DFT results

When the recoil ejection of H from the surface of initially adsorbate-free Mo(110) slab with H added at an areal density of 3.6 nm⁻² (kick along the outward normal to the H atom, which has 3 H-Mo bonds to the surface and is outermost, 0.84 nm² cell at 0 K) is calculated with r²SCAN molecular dynamics (remark: this method missed its lab check on differences between elements' cohesive energies; from the kinematics of one elastic head-on hit from behind, so not a sputtering threshold), the minimum He projectile energy E_min for the threshold recoil is 5.01 eV, the minimum Ne projectile energy E_min for the threshold recoil is 17.8 eV, the minimum Ar projectile energy E_min for the threshold recoil is 33.5 eV, the minimum Kr projectile energy E_min for the threshold recoil is 68.5 eV, the minimum Xe projectile energy E_min for the threshold recoil is 106 eV and the electron energy at which the maximum energy transfer T_max equals the threshold recoil energy is 1.48 keV.
We ran r²SCAN molecular dynamics on the recoil ejection of H from the surface of (2×1)-reconstructed Si(100) surface with one H per dimer atom, to which 3.4 HF per nm² are then added (kick along the outward normal to the H atom, which has 1 H-Si bond to the surface and lies 1.92 Å below the highest atom, 1.18 nm² cell at 0 K) (remark: this method missed its lab check on differences between elements' cohesive energies; from the kinematics of one elastic head-on hit from behind, so not a sputtering threshold) and found that its minimum He projectile energy E_min for the threshold recoil is 5.62 eV, its minimum Ne projectile energy E_min for the threshold recoil is 19.9 eV, its minimum Ar projectile energy E_min for the threshold recoil is 37.6 eV, its minimum Kr projectile energy E_min for the threshold recoil is 76.9 eV, its minimum Xe projectile energy E_min for the threshold recoil is 119 eV and its electron energy at which the maximum energy transfer T_max equals the threshold recoil energy is 1.66 keV.